bare TiN(100) surface relative to an amorphous Si3N4 surface with NH2 and NH densities of 4.3 and 4.3 nm⁻², initial uptake of RuO4 after the inhibitor isopropanol (100 Pa; a full layer wherever it stays), at 10 Pa precursor / transition-state theory on rev-vdW-DF2//r2SCAN+rVV10 (no better than guessing on published processes) (remark: this method missed its lab check on sticking probabilities; first steps on ideal surfaces, not a film's selectivity; one patch of a glass that a learned potential made; the limits are for a further step that takes 1 s or no time; the slab has a lower form; this approach missed its lab check on selectivity; uptake on Si3N4 is rough; uptake on TiN(100) is rough) / lower limit of log10 of the uptake rate on TiN(100) over that on Si3N4 at 350 °C: 7.8 / upper limit of the common logarithm of the ratio of the uptake rate on the (100) surface of TiN to that on Si3N4 at 350 °C: 10.1